Simulation summary

Formula & Symmetry & System & Method & Remark & Result \\
\hline
hydrogen at the coincidence-lattice interface of copper (111) with the nitrogen-terminated (0001) face of WC-type TaN & - & most stable interstitial site, one solute atom per 0.66 nm², matched at 4:3 surface cells, rotated by 30°, TaN strained by -0.6% and -0.6% & DFT-r2SCAN & not checked against measurements; an idealized interface, with no sites tried inside the TaN & impurity segregation energy, bulk Cu interstitial site as zero (negative = exothermic segregation) 0.00 eV \\
ε-TaN(10-11), N termination, with O in a subsurface interstitial site & - & the most weakly bound atom of an adsorbed layer of 9.5 O atoms/nm² (8 per cell), with the others left on the surface, most stable site 2.15 to 4.3 Å deep & r²SCAN+rVV10 on rescaled rev-vdW-DF2 geometries & the same calculation in rev-vdW-DF2 missed its lab check on pure metals; the layer reconstructs the surface, and other reconstructions may be lower; a whole plane shifted sideways, so it may depend on the slab's size; metastable, as a structure with a displaced host atom lies lower; reference state: metastable, as a structure with a displaced host atom lies lower & energy difference ΔE with respect to O at the surface adsorption site 1.46 eV \\
A-lanthanum oxide & - & $\mathrm{Ge_{La}}$-$\mathrm{V_{La}}$ associate, charge -1, spin 1/2, about C1 symmetry, nucleus: La with 7 O at 2.28 to 2.88 Å, 2.88 Å from the atom with the most spin & r²SCAN on HSE06 geometries & this charge is never the stable one & net unpaired spin inside the atomic Voronoi polyhedron -0.004 electrons \\
the reaction SiH4* → SiH3* + H* on Si-terminated Mo3Si(110) precovered with 7.4 Br per nm² & - & 1.35 nm² cell & harmonic transition-state theory on rev-vdW-DF2 & this method missed its lab check on clean surfaces' barriers & base-10 logarithm of the forward reaction rate constant in s⁻¹ at 200 °C 3.8; base-10 logarithm of the forward reaction rate constant in s⁻¹ at 300 °C 5.0; base-10 logarithm of the forward reaction rate constant in s⁻¹ at 400 °C 5.8; log10(reaction probability per collision from the gas) at 300 °C, site blocking by the layer ignored -7.2 \\
reaction Ru(EtCp)2* → Ru(EtCp)* + (EtCp)* on Ru(10-15) precovered with 1.2 (EtCp) per nm² & - & 1.69 nm² cell & harmonic transition-state theory on optB88-vdW//rev-vdW-DF2 & the same calculation in rev-vdW-DF2 missed its lab check on clean surfaces' barriers; an adsorbate's ring lies on the surface, and has nearly left its metal; an adsorbed state may be short-lived; the barrier may be far too high, as the path may not begin at the reactant's lowest pose; may be too fast, as any rise to the separated fragments isn't counted & base-10 logarithm of the forward reaction rate constant in s⁻¹ at 200 °C 9.3; base-10 logarithm of the forward reaction rate constant in s⁻¹ at 300 °C 9.9; base-10 logarithm of the forward reaction rate constant in s⁻¹ at 400 °C 10.4 \\
a-HfO$_2$ with 6.7 F/nm² & - & etch step *HfF5 + HF(g) → *HfF5-F + H (on 1 O) (HF splitting its H-F bond), at a site where one Hf atom starts bonded to F at 1.89, F at 2.06, F at 2.09, F at 2.15, F at 2.16, O at 1.96 Å, 1.19 nm² cell & rev-vdW-DF2//r²SCAN+rVV10 & not checked against measurements; one patch of a glass that a learned potential made; one site of one small amorphous model; the surface is metastable, as it has a lower form & reaction barrier with respect to the adsorbed reactant 0.24 eV; transition-state energy relative to the separated reactants -0.18 eV; E$_b$,rev 0.25 eV \\
H interstitial defect near the Al$_2$SiO$_5$–GaN(0001) interface & - & 2.8 Å into the amorphous Al2SiO5 from interface 2, the N face, (000-1), of GaN against Al2SiO5, bonded to 1 O at charge +1, bonded to 1 Al at charge -1 & DFT-r2SCAN & one site in one model; its depth differs with its charge; the same calculation in HSE06 missed its lab check & trap energy E$_T$ − E$_V$ for the +1/-1 transition, with respect to the GaN valence band 2.13 eV \\
orthorhombic iridium monosilicide & Pnma & Ag diffusion by exchange with a vacancy, on Si's site, paired with a vacancy of Si, axes b < a < c & DFT-r2SCAN & this method missed its lab check & diffusion activation energy at constant vacancy concentration 0.56 eV \\